Compound & Space group & Case & Functional & Product ρλ of resistivity and mean free path (constant mean free path, along a) [×10⁻¹⁶ Ω m²] & Product ρλ of resistivity and mean free path (constant mean free path, along c) [×10⁻¹⁶ Ω m²] & Product ρλ of resistivity and mean free path (constant mean free path, from the conductivity's mean over directions) [×10⁻¹⁶ Ω m²] \\
\hline
Zr5Sn3Se & P63/mcm & r2SCAN structure & LAK & 48.3 & 22.6 & 35.0 \\